Calculated properties

Calculations on LiNaO6TeTi (R3) with RPA@r2SCAN yield an energy of mixing from Na2TiTeO6 and Li2TiTeO6 in the R3 structure of 8.868 meV/atom.